Task: estimate the CAM-B3LYP result for CoGaB2O6 (space group R-3) (ferromagnetic order).
Answer: magnetic moment per atom 0.40 μB per atom

Q: What does MACE-MPA-0 (machine-learned potential) give for LuGeSi (space group Cmcm)?
A: The volume per atom is 19.4 A^3/atom.

Q: What does r²SCAN give for Zr6MoWN12 (space group Cm) (+1.5% [010] uniaxial strain)?
A: The a-axis lattice constant is 10.88 Å, the lattice constant b is 8.718 Å, the cell parameter along the c axis is 5.307 Å, the density is 6.565 g/cm³, the average nearest-neighbor distance ⟨dNN⟩ is 1.985 Å and the smallest first-neighbour distance of molybdenum is 1.834 Å.

Q: What does r²SCAN give for MgVF6 (space group C2/m) (+2% biaxial strain in the (100) plane)?
A: The volume per atom is 13.6 A^3/atom.

Task: estimate the r²SCAN result for Cu3BiSe4 (space group P-43m) (lattice parameters set to Cu3BiS4 values).
Answer: average nearest-neighbor distance ⟨dNN⟩ 2.328 Å and average Se-site bond length (3 nearest neighbors) 2.287 Å

Task: estimate the MACE-MPA-0 (machine-learned potential) result for Be2AlGaSi2As6 (space group P1).
Answer: lowest Γ-point phonon frequency excluding acoustic modes (imaginary reported as negative) 78.82 cm⁻¹

Task: estimate the r²SCAN result for GaAl3P3Bi (space group R3m).
Answer: K0 74 GPa

Q: What does PBEsol give for Al7N2P5 (space group I-4m2)?
A: The volume per atom is 16.9 A^3/atom.

Task: estimate the HSE06@PBE result for a two-dimensional crystal of BiSbSe3.
Answer: calculated bandgap energy 1.10 eV

Q: What does MACE-MPA-0 (machine-learned potential) give for Au2ZnO4 (space group I41/a) (remark: without LO-TO splitting)?
A: The maximum zone-center phonon frequency (no LO-TO splitting) is 570 cm⁻¹.

Q: What does GFN1-xTB (tight binding) give for Zr3Se2 (space group I4/mmm) (remark: doubtful: it relaxed to a cell whose proportions differ from the given one's by over 8%)?
A: The lowest Γ-point phonon frequency excluding acoustic modes (imaginary reported as negative) is 56.47 cm⁻¹.

Q: What does MVS give for PN9 (space group R-3)?
A: The harmonic mean of the directional hole effective masses is 4.628 m_e.

Task: estimate the optPBE-vdW result for BaCa2GaO4F (space group I4/mcm).
Answer: calculated Eg^dir 4.485 eV

Q: What does rev-vdW-DF2 give for LiH2I (space group P21/m) ((001) biaxial strain, ε = -0.75%)?
A: The a-axis lattice constant is 4.093 Å, the lattice constant b is 4.107 Å, the cell parameter along the c axis is 9.545 Å, the density is 2.813 g/cm³, the average nearest-neighbor distance ⟨dNN⟩ is 1.805 Å and the smallest first-neighbour distance of hydrogen is 0.766 Å.

Q: What does r²SCAN give for Ir2Ni4Ga2C (space group P4/mmm)?
A: The electronic DOS in a window of about ±0.2 eV centered on the Fermi energy is 0.240 states/eV per atom.

Q: What does r²SCAN give for Ca2Pt2In (space group Immm)?
A: The calculated bandgap energy is 0.00 eV.

Task: estimate the PBEsol result for layered hexagonal MgMoN2 ((0001) biaxial strain, ε = +1.5%).
Answer: lowest Γ-point phonon frequency excluding acoustic modes (imaginary reported as negative) 118.4 cm⁻¹, direction-averaged optical dielectric constant 11.91 and long-wavelength refractive index n∞ averaged over polarisation directions 3.450

Task: estimate the HSE06+D3(BJ) result for C4H10N2S4 (space group P21/c).
Answer: E_f -0.16 eV atom⁻¹

Q: What does SevenNet-0 (machine-learned potential) give for IrSb3Se3S5 (space group Cm) (remark: doubtful: it includes the strain energy of another functional's geometry)?
A: The E_f is -0.19 eV atom⁻¹.

Task: estimate the HSE06 result for BaFe2Si (space group P63/mmc) (remark: doubtful: the cell isn't fully relaxed).
Answer: electronic DOS in a window of about ±0.2 eV centered on the Fermi energy 0.583 states/eV per atom, spin polarization near EF -64.27 % and maximum site-projected spin moment 2.949 μ_B

Task: estimate the PBEsol+DMFT result for YRu3AlSn (space group P63/mmc) ((0001) biaxial strain, ε = +3.6%).
Answer: calculated bandgap energy 0.00 eV

Task: estimate the PBEsol result for HfPb (space group Cmcm).
Answer: electronic DOS in a window of about ±0.4 eV centered on the Fermi energy 0.530 states/eV per atom and highest Gamma-point phonon wavenumber of the calculated cell 154.8 cm⁻¹

Task: estimate the SevenNet-0 (machine-learned potential) result for ZrW2AlC4 (space group C2/m).
Answer: lowest Γ-point phonon frequency excluding acoustic modes (imaginary reported as negative) -114.0 cm⁻¹

Task: estimate the mBEEF result for Al4B2N4AsP (space group Cm).
Answer: calculated bandgap energy 1.09 eV